First-principles data

Within r2SCAN+rVV10 with HSE06 band edges, the TiW(111) (Fd-3m) [bcc (111)]/CaMg2Sb2(0001) (P-3m1) interface (remark: this method failed a lab check: a barrier's change between two metals on one substrate) is found to have an n-type SBH of 0.134 eV and a p-type SBH of 1.04 eV.